Calculations on the 119Sn Mössbauer spectrum of CuTi<sub>3</sub>Sn<sub>2</sub>(PO<sub>4</sub>)<sub>6</sub> in P1, #1 with DFT-r2SCAN yield an average isomer shift relative to CaSnO<sub>3</sub> or SnO<sub>2</sub> of 3.73 mm/s.
With DFT-r2SCAN, we obtain for the 119Sn Mössbauer spectrum of BaPdPtSn<sub>2</sub> in P4/nmm, #129 an average isomer shift relative to CaSnO<sub>3</sub> or SnO<sub>2</sub> of 1.87 mm/s.
Calculations on the 119Sn Mössbauer spectrum of Sr2RhSn2 in C2/m with DFT-r2SCAN yield an average isomer shift relative to CaSnO<sub>3</sub> or SnO<sub>2</sub> of 1.94 mm/s.
Calculations on the 119Sn Mössbauer spectrum of MgSn<sub>3</sub>Te<sub>4</sub> in P4/mmm, #123 with r2SCAN+rVV10 yield an average isomer shift relative to CaSnO<sub>3</sub> or SnO<sub>2</sub> of 3.50 mm/s.
With DFT-r2SCAN, we obtain for the 119Sn Mössbauer spectrum of LaIrSn<sub>3</sub> in Pmn2<sub>1</sub>, #31 an average isomer shift relative to CaSnO<sub>3</sub> or SnO<sub>2</sub> of 2.04 mm/s.
Calculations on the 119Sn Mössbauer spectrum of Sr<sub>5</sub>Ca<sub>2</sub>Sn<sub>3</sub>N<sub>2</sub> in Cmmm, #65 with DFT-r2SCAN yield an average isomer shift relative to CaSnO<sub>3</sub> or SnO<sub>2</sub> of 1.94 mm/s.
With DFT-r2SCAN, we obtain for the 119Sn Mössbauer spectrum of iron monostannide (FeSn) in Pmma, #51 an average isomer shift relative to CaSnO<sub>3</sub> or SnO<sub>2</sub> of 2.23 mm/s.
With DFT-r2SCAN, we obtain for the 119Sn Mössbauer spectrum of Ca4AlSn3 in Pmm2 an average isomer shift relative to CaSnO<sub>3</sub> or SnO<sub>2</sub> of 1.93 mm/s.
With DFT-r2SCAN, we obtain for the 119Sn Mössbauer spectrum of LaAg<sub>2</sub>Sn<sub>2</sub> in C2/m, #12 an average isomer shift relative to CaSnO<sub>3</sub> or SnO<sub>2</sub> of 2.01 mm/s.
Calculations on the 119Sn Mössbauer spectrum of Ca3ZnSn2 in Pnma with DFT-r2SCAN yield an average isomer shift relative to CaSnO<sub>3</sub> or SnO<sub>2</sub> of 1.88 mm/s.
With DFT-r2SCAN, we obtain for the 119Sn Mössbauer spectrum of Ca<sub>2</sub>Ir<sub>2</sub>AlSn<sub>3</sub> in Cm, #8 an average isomer shift relative to CaSnO<sub>3</sub> or SnO<sub>2</sub> of 1.74 mm/s.
With DFT-r2SCAN, we obtain for the 119Sn Mössbauer spectrum of Sr<sub>2</sub>MgIn<sub>3</sub>Sn<sub>4</sub> in P-4m2, #115 an average isomer shift relative to CaSnO<sub>3</sub> or SnO<sub>2</sub> of 2.19 mm/s.
Calculations on the 119Sn Mössbauer spectrum of Ca<sub>2</sub>Ag<sub>2</sub>Sn<sub>3</sub> in Cmcm, #63 with DFT-r2SCAN yield an average isomer shift relative to CaSnO<sub>3</sub> or SnO<sub>2</sub> of 1.94 mm/s.
Calculations on the 119Sn Mössbauer spectrum of In<sub>5</sub>Ga<sub>2</sub>Sn<sub>4</sub> in P2/m, #10 with DFT-r2SCAN yield an average isomer shift relative to CaSnO<sub>3</sub> or SnO<sub>2</sub> of 2.84 mm/s.
With DFT-r2SCAN, we obtain for the 119Sn Mössbauer spectrum of MoSn<sub>2</sub> in P6<sub>2</sub>22, #180 an average isomer shift relative to CaSnO<sub>3</sub> or SnO<sub>2</sub> of 1.97 mm/s.
With DFT-r2SCAN, we obtain for the 119Sn Mössbauer spectrum of Ca3Au7Sn3 in P63/m an average isomer shift relative to CaSnO<sub>3</sub> or SnO<sub>2</sub> of 1.96 mm/s.
Calculations on the 119Sn Mössbauer spectrum of Sn<sub>3</sub>AsTe<sub>2</sub> in I4/mmm, #139 with r2SCAN+rVV10 yield an average isomer shift relative to CaSnO<sub>3</sub> or SnO<sub>2</sub> of 3.11 mm/s.
With DFT-r2SCAN, we obtain for the 119Sn Mössbauer spectrum of La<sub>2</sub>PtSn<sub>4</sub> in Amm2, #38 an average isomer shift relative to CaSnO<sub>3</sub> or SnO<sub>2</sub> of 2.02 mm/s.
Calculations on the 119Sn Mössbauer spectrum of CaAu3Sn2 in C2/m with DFT-r2SCAN yield an average isomer shift relative to CaSnO<sub>3</sub> or SnO<sub>2</sub> of 2.01 mm/s.
With DFT-r2SCAN, we obtain for the 119Sn Mössbauer spectrum of Ti<sub>8</sub>Sn<sub>4</sub>ON<sub>3</sub> in P-3m1, #164 an average isomer shift relative to CaSnO<sub>3</sub> or SnO<sub>2</sub> of 2.01 mm/s.
Calculations on the 119Sn Mössbauer spectrum of La<sub>3</sub>Au<sub>8</sub>Sn<sub>3</sub> in Immm, #71 with DFT-r2SCAN yield an average isomer shift relative to CaSnO<sub>3</sub> or SnO<sub>2</sub> of 2.08 mm/s.
With DFT-r2SCAN, we obtain for the 119Sn Mössbauer spectrum of La2Rh4CuSn3 in P-4m2 an average isomer shift relative to CaSnO<sub>3</sub> or SnO<sub>2</sub> of 1.70 mm/s.
With DFT-r2SCAN, we obtain for the 119Sn Mössbauer spectrum of LiGdSn in P6<sub>3</sub>mc, #186 an average isomer shift relative to CaSnO<sub>3</sub> or SnO<sub>2</sub> of 1.78 mm/s.
Calculations on the 119Sn Mössbauer spectrum of TiRhSn in Cm with DFT-r2SCAN yield an average isomer shift relative to CaSnO<sub>3</sub> or SnO<sub>2</sub> of 1.61 mm/s.